First-principles data

NiIrO3 (space group No. 2); r²SCAN; energy of formation: -0.92 eV/atom
LuZrNi2H6 (space group No. 38); r²SCAN; energy of formation: -0.51 eV/atom
ReRuP (space group No. 189); r²SCAN; energy of formation: -0.30 eV/atom
SbSF (space group No. 36); r²SCAN+D4; energy of formation: -1.23 eV/atom
Co2MnO4 (space group Imma); r²SCAN+U; energy of formation: -1.54 eV/atom
Na4Sr5Mn2Te9 (space group I4/mmm); r²SCAN; energy of formation: -1.47 eV/atom
Co2ClF3 (space group No. 166); r²SCAN+U; energy of formation: -1.95 eV/atom
YAgSi (space group No. 189); r²SCAN; energy of formation: -0.64 eV/atom
Ca2BiH (space group R-3m); r²SCAN; energy of formation: -0.64 eV/atom
Cs2MnAuF8 (space group P-1); r²SCAN+U+rVV10; energy of formation: -2.44 eV/atom
ZrCoAs (space group No. 62); r²SCAN; energy of formation: -0.86 eV/atom
cubic perovskite KMgBr3; r²SCAN; energy of formation: -1.78 eV/atom
RaWO4 (space group No. 88); r²SCAN; energy of formation: -2.83 eV/atom
spinel Er2MgSe4; GGA-PBE; energy of formation: -1.70 eV/atom
GdCdTl (space group P63mc); r²SCAN; energy of formation: -0.41 eV/atom
Cs2RbAs (space group No. 216); r²SCAN; energy of formation: -0.39 eV/atom